{"compound": "amorphous In-Ga-O with In:Ga = 1:5", "system": "O atom (bonded to 3 Ga; 1.73 Å from the defect) at interstitial H (charge -1; as a hydroxyl; nearest metals Ga at 2.6 Å, Ga at 2.6 Å, Ga at 2.7 Å, Ga at 2.8 Å and Ga at 2.8 Å)", "method": "HSE06 on r2SCAN geometries", "remark": "such values missed their lab check; a learned potential made the glass; metals trap two of the electrons, and in HSE06 such forms are almost never as stable as charge +1; includes a lasting rearrangement of the glass", "¹⁷O quadrupole coupling constant (C_Q) [MHz]": 4.09}
{"compound": "hydroxylated α-cristobalite SiO2(101) surface with a single-silanol density of 4.9 OH/nm²", "system": "etch step (*CH2)2(*O)SiF + HF(g) + H2O(g) → (*CH2)(*O)SiF2 + *CH3 + H2O(g) (HF breaking the Si-C back bond, with H2O as the proton's relay; CH2 in place of two of the site's O neighbours), 1.63 nm² surface cell", "method": "r2SCAN+rVV10", "remark": "this method missed its lab check on barriers", "activation barrier relative to the adsorbed state [eV]": 2.09, "energy of the TS referenced to the separated reactants [eV]": 0.73, "E_TS − E_products(ads) [eV]": 2.36}
{"compound": "Si36F8O68 model of FSG (SiOF) containing 7 atom % F", "system": "reaction Si-O + HF → Si-F + H-O of one molecule with one Si-O bond, with the unreacted molecule near a typical 1.62 Å bond between the Si to be attacked (4 O neighbors) and the leaving O (2 Si neighbors, bond angle 142°)", "method": "r2SCAN+rVV10", "remark": "the glass is a bond-switching model", "r(Si_attacked–O_leaving) [Å]": 1.62, "interatomic distance from the attacked Si center to the F of the reacting molecule [Å]": 5.84, "r(F_mol···H_transferred) [Å]": 0.94, "leaving O–transferred H separation [Å]": 5.89}
{"compound": "am-InGaZnO4 with a surface OH concentration of 6.9 per nm²", "system": "Cl atom (in ClMoO2; bonded to Mo) of reacted MoO2Cl2 (split into ClMoO2 (on O) and Cl (on Ga)), coverage 0.86 × 10¹⁴ cm⁻²", "method": "PBEsol ΔSCF on r2SCAN+rVV10 geometries", "remark": "its lab check passed, but had no case like this; one small patch, and a learned potential made the glass; the surface is metastable, as it has a lower form; other products may be lower", "BE(Cl 2p3/2) relative to E_vac of the surface prior to adsorption (single-line experimental calibration) [eV]": 204.43}
{"compound": "hydrogenated amorphous silicon (a-Si:H) containing 10% hydrogen (H12Si108 supercell)", "system": "one H2O molecule, passing through one cell's bottleneck, a ring of 10 Si, centre 1.92 Å from the closest atom of the undisturbed matrix, closest approach of O to Si 1.86 Å", "method": "r2SCAN on r2SCAN+rVV10 geometries", "remark": "not checked against measurements; a learned potential made the glass; for the intact gas, which may also react with the glass; the gas is partly an ion, which semilocal DFT favours; a lower path may be missing", "permeation activation energy E_P (maximum along the most favorable pathway through the glass, measured from the free gas) [eV]": 3.44, "diffusion activation energy E_D (maximum along the most favourable pathway through the glass, measured from the most stable site) [eV]": 3.79}
{"compound": "interstitial C near the interface of SiO2 on the polar faces of 4H-SiC", "system": "0.5 Å into the 4H-SiC from interface 1, the Si face, (0001), of 4H-SiC against SiO2, bonded to 2 C + 1 Si at charge +2, bonded to 1 C + 3 Si at charge -2, Fermi level at the VBM of 4H-SiC, against graphite", "method": "HSE", "remark": "one site in one model; its depth differs with its charge; not checked against measurements", "formation energy of the defect with charge q = -2 [eV]": 10.79}
{"compound": "Si-terminated C49-TiSi2(021) slab (cell edges a < c < b) with adsorbed SiBrI", "method": "rev-vdW-DF2", "adsorbate net charge from Bader charge analysis [e]": -0.40, "adsorption-induced work function change at a coverage of one adsorbate per 1.36 nm² [eV]": -0.20, "highest unscaled harmonic adsorbate frequency ω_max [cm⁻¹]": 443}
{"compound": "*SiCl2I → *SiCl2 + *I on t-WSi2(112) (tetragonal phase, Si-terminated)", "method": "r2SCAN+rVV10//rev-vdW-DF2", "remark": "not checked against measurements", "ΔE_r (each adsorbed species calculated separately) [eV]": -0.56}
{"compound": "Si(100)-(2×1), with one Cl on each dimer atom", "system": "F atom (bonded to Si of the surface; one of 3 alike) of reacted ClF3 (split into Cl (on Si) and 3 × F (on Si)), coverage 0.85 per nm²", "method": "PBEsol ΔSCF on r2SCAN+rVV10 geometries", "remark": "not checked against measurements; other products may be lower", "F 1s XPS chemical shift from gas-phase ClF3 (reference averaged over its chemically distinct F atoms bonded to Cl) [eV]": -1.53}
{"compound": "amorphous multicomponent oxide with In, Ga and Zn cations in a mole ratio of 4:1:1", "system": "O atom (bonded to 2 In and 1 Zn at 1.96 to 2.12 Å), pristine, quenched model 2", "method": "HSE06 on r2SCAN geometries", "remark": "such values missed their lab check; a learned potential made the glass", "¹⁷O quadrupole coupling constant (C_Q) [MHz]": 6.11}
{"compound": "bare Ru(0001)", "system": "reaction C2H3O2* → CH3* + CO2 at a full inhibitor layer of acetic acid (bound by AcOH → C2H3O2* + ½ H2; 7.6 per nm²), 1.57 nm² cell", "method": "rev-vdW-DF2//r2SCAN+rVV10", "remark": "r2SCAN+rVV10 missed its lab check on layers' densities and losses; other bonds change too; the gaseous product is hardly bound there", "ΔE_rxn to the adsorbed products [eV]": 2.92}
{"compound": "Al(CH3)3Cl adsorbed on W(110)", "method": "rev-vdW-DF2", "remark": "a bond is so stretched that an adsorbate may be little more than its pieces; some starts fell apart, so it may be short-lived", "nearest surface W distance from adsorbate Al [Å]": 2.67, "nearest surface W distance from adsorbate C [Å]": 2.34, "nearest surface W distance from adsorbate H [Å]": 2.01, "nearest surface W distance from adsorbate Cl [Å]": 2.55, "d(C–H) in the adsorbate [Å]": 1.17, "longest Al-C bond length in the adsorbate [Å]": 2.04}
{"compound": "wurtzite AlN", "space_group": "P63mc", "system": "N_Al, charge +3, spin 1/2, about Cs symmetry, nucleus: Al with 4 N at 1.86 to 1.89 Å, 1.88 Å from the atom with the most spin, mean of 2 alike", "method": "PBEsol on HSE06 geometries", "e²qQ/h of ²⁷Al [MHz]": -3.91, "atomic spin population (Voronoi partitioning) [electrons]": 0.002}
{"compound": "rutile TiO2 with 1 Ca for Ti and 2 F for O in 16 formula units", "system": "lowest arrangement found, stress-free, space group P1, the ideal rutile cell's axes a ≤ b, single domain at 0 K and fixed strain", "method": "DFT-LDA", "remark": "the same calculation in r2SCAN+rVV10 missed its lab check; the rutile cell can't hold a distortion that may lower it; the cell is polar, so this may be a frozen ferroelectric's response; undoped rutile TiO2 comes out much too soft", "minimum eigenvalue of the total (electronic + ionic) dielectric tensor": 145, "intermediate principal value of the static permittivity tensor": 213, "maximum static dielectric eigenvalue ε_max": 337}
{"compound": "polar orthorhombic (Pca21) Hf0.5Zr0.5O2 with Gd on 6.25% of the cation sites and compensating vacancies on 1.56% of the O sites", "system": "(111) film at -2% biaxial strain, one quasi-random Hf15Zr15Gd2O63 cell", "method": "r2SCAN+rVV10", "mean q_B(Gd) [e]": 2.19, "mean q_B(Hf) [e]": 2.72, "mean q_B(Zr) [e]": 2.68, "mean q_B(O) [e]": -1.36}
{"compound": "Ge_Mo in MoSi2(110) (tetragonal, Mo/Si termination, site depth 4.6 Å)", "method": "r2SCAN+rVV10 on rescaled rev-vdW-DF2 geometries", "remark": "the same calculation in rev-vdW-DF2 missed its lab check on pure metals", "energy to replace one molybdenum atom with germanium using the elemental solids as reservoirs [eV]": 5.50}
{"compound": "diffusion of subsurface O toward the Ni/Si-terminated NiSi(111) surface", "system": "axes b < a < c, 1.3 O atoms/nm², from its most stable site up to 2.15 Å deep to that on the surface", "method": "RPBE on rescaled rev-vdW-DF2 geometries", "remark": "not checked against measurements; a host atom moved far off its site; metastable, as a structure with a displaced host atom lies over 1 eV lower; the saddle leads to a state with a displaced host atom", "E_a (overall, without ZPE) [eV]": 0.06}
{"compound": "gas-phase protolysis Si(CH3)3(N(CH3)2) + HI → SiI(CH3)2(N(CH3)2) + CH4", "method": "transition-state theory with Eckart tunneling on PBE0-D3(BJ)//ωB97X-D3(BJ)", "remark": "the same calculation in ωB97M-V missed its lab check on rates", "log10(k_∞/cm³ molecule⁻¹ s⁻¹) at 100 °C": -27.0, "log10(k_∞/cm³ molecule⁻¹ s⁻¹) at 200 °C": -24.3, "log10(k_∞/cm³ molecule⁻¹ s⁻¹) at 300 °C": -22.5, "log10(k_∞/cm³ molecule⁻¹ s⁻¹) at 400 °C": -21.2}
{"compound": "amorphous HfO2 with 6.7 OH per nm²", "system": "Cl atom (bonded to Hf of the surface) of reacted Si(nPr)Cl3 (split into C3H7Cl2Si (on O) and Cl (on Hf)), coverage 0.84 per nm²", "method": "HSE06 ΔSCF on r2SCAN+rVV10 geometries", "remark": "not checked against measurements; one small patch, and a learned potential made the glass; other products may be lower", "core-level Cl 2p3/2 binding-energy shift (relative to Cl bonded to Si in gaseous Si(nPr)Cl3) [eV]": -3.34}
{"compound": "hydroxylated monoclinic ZrO2(-111), with 4.5 bridging OH per nm²", "system": "reaction O-H* + HfCl4 → O-HfCl3* + HCl at a full inhibitor layer of butylphosphonic acid (bound by BuPO3H2 + OH* → PC4H10O3* + H2O; 4.5 per nm²), less one molecule per cell,, 1.33 nm² cell", "method": "rev-vdW-DF2//r2SCAN+rVV10", "remark": "not checked against measurements; other bonds change too; the reference layer relaxed to a lower form; the separated products may be too high", "net reaction energy with reactants and products at infinite separation [eV]": 0.20}
{"compound": "the aqueous cleavage of the Ge-Cl bond of Ge(OH)3-Cl by H2O2 (keeping its O-O bond)", "system": "3 further explicit waters, etchant at 1 mol/L, associative path", "method": "r2SCAN-D4/SMD//B3LYP-D4", "remark": "this method missed its lab check; the change with temperature is unreliable", "decadic logarithm of the Eyring–Polanyi rate per bond in s⁻¹ at 80 °C with etchant at 1 mol dm⁻³": 6.0}
{"compound": "gaseous Au(PH3)⁻", "system": "singlet, anion of: (phosphine)gold", "method": "ωB97X-D3(BJ)", "ZPE correction [eV]": 0.685, "lowest harmonic frequency [cm⁻¹]": 63, "maximum harmonic wavenumber ν̃_max [cm⁻¹]": 2491}
{"compound": "Al(CH3)ClF adsorbed on the Al/Ir termination of IrAl(110)", "method": "detailed balance with unit sticking on optB88-vdW//rev-vdW-DF2", "remark": "the same calculation in rev-vdW-DF2 missed its lab check on binding energies", "log10 of the rate constant for desorption in s⁻¹ at 200 °C": -3.6, "log10 of the rate constant for desorption in s⁻¹ at 300 °C": 0.1, "log10 of the rate constant for desorption in s⁻¹ at 400 °C": 2.7}
{"compound": "unsupported (100) thin film of fluorite-structured CeO2 (Fm-3m) with 6 cation layers", "system": "adsorbate density 2 H2O/29 Å² on each face", "method": "PBEsol on r2SCAN+rVV10 geometries", "remark": "the same calculation in r2SCAN+rVV10 missed its lab check", "E_surf (mean of both faces, relative to the crystal and free H2O at 0 K) [J m-2]": -0.03, "adsorption energy per H2O relative to the bare film (negative if favorable) [eV]": -1.536}